[r²SCAN+rVV10 with HSE06 band edges] YOF(0001) [R3̄m]/WS₂(0001) [P6₃/mmc] heterojunction: valence band lineup (YOF measured from WS₂) = -2.23 eV, conduction band lineup (YOF measured from WS₂) = 2.93 eV
[r²SCAN+rVV10] Ti₂CCl₂/MoSi₂N₄ monolayer junction: unrelaxed work of adhesion = 0.286 J/m², monolayer–substrate separation = 3.30 Å, contact work function = 4.86 eV, shift of the vacuum level caused by the 2D overlayer = -0.0154 eV
[r²SCAN+rVV10] NbC(100) [Fm3̄m]/TiC(100) [Fm3̄m]: ideal work of separation (W_sep) = 4.12 J/m², shortest distance across the interface = 2.17 Å, work function of NbC minus that of TiC = -0.771 eV
[r²SCAN+rVV10 with HSE06 band edges] I-42d CdSnP2(110) on Pnma LaInO3(100): valence band lineup (CdSnP₂ measured from LaInO₃) = 2.11 eV, conduction band lineup (CdSnP₂ measured from LaInO₃) = -1.04 eV